We ran HSE06 (relaxed in HSE06) on substitutional N at the O site in a-InGaZnO with In:Ga:Zn = 2:2:1 (oxygen position formerly bound to gallium (1.79 Å) and indium (2.10, 2.12 Å), electron chemical potential at the CBM, atomic references ½N₂ and ½O₂) (remark: a learned potential made the glass; not checked against measurements, and a related check on crystals missed; one site in one model) and found that its formation energy (charge +1) is 6.28 eV, its formation energy (charge 0) is 4.56 eV and its formation energy (charge -1) is 4.00 eV.
We ran RPBE//rev-vdW-DF2 on CH2CHCHCHCHCH adsorbed on Cu(111) (remark: the same calculation in rev-vdW-DF2 missed its lab check) and found that its formation energy (against CH4(g) and H2(g)) is 9.12 eV.
We ran r²SCAN+rVV10//rev-vdW-DF2 on the SiHF₂/TiSi₂(021) adsorption system (C49 phase, Si outermost layer, axes ordered a < c < b) (remark: the same calculation in rev-vdW-DF2 missed its lab check) and found that its formation energy (against HF(g), SiH4(g) and H2(g)) is -3.41 eV.
We ran HSE on O vacancy in the vicinity of the a-InGaZnO₄/a-SiO₂ interface (model no. 2) (at a depth of 4.4 Å in amorphous SiO₂ from interface 2, 2-fold coordinated by Si, EF = E_VBM of a-InGaZnO₄, relative to molecular O₂) (remark: one site in one model; not checked against measurements) and found that its formation energy (charge +2) is 1.88 eV, its formation energy (charge +1) is 4.61 eV and its formation energy (charge 0) is 5.13 eV.
We ran HISS on interstitial H near the interface of nitrided SiO2 on 4H-SiC(11-20) (1.5 Å into the 4H-SiC from interface 2, bonded to 1 N at charge +1, bonded to 2 Si at charge -1, Fermi level at the VBM of 4H-SiC, against H2 molecules) (remark: one site in one model; its depth differs with its charge; not checked against measurements) and found that its formation energy (charge -1) is 4.75 eV.
We ran HISS on substitutional N at the O site in a-InGaZnO with In:Ga:Zn = 3:1:1 (O site, originally CN = 3 with r(O–Zn) = 1.91, 1.94 Å and r(O–In) = 2.10 Å, EC − EF = 0, w.r.t. ½N₂ and ½O₂) (remark: a learned potential made the glass; not checked against measurements, and a related check on crystals missed; a single hole may be bound too weakly; one site in one model; may include the glass's own relaxation) and found that its formation energy (charge 0) is 4.44 eV.
When CH₃C(O)CHC(CH₂)O adsorbed on (100)-oriented CoSi with Co/Si termination after predeposition of 15.4 Si atoms/nm² (A = 1.17 nm²) is calculated with optB88-vdW//rev-vdW-DF2 (remark: the same calculation in rev-vdW-DF2 missed its lab check on clean surfaces; the surface itself rearranges; an adsorbed state may be short-lived), the formation energy (against CH4(g), H2O(g) and H2(g)) is 3.72 eV and the change in adsorption energy from the clean surface (positive if weaker) is -0.02 eV.
We ran RPBE//rev-vdW-DF2 on adsorbed CH on Mo(111) (remark: the same calculation in rev-vdW-DF2 missed its lab check) and found that its formation energy (against CH4(g) and H2(g)) is 1.02 eV.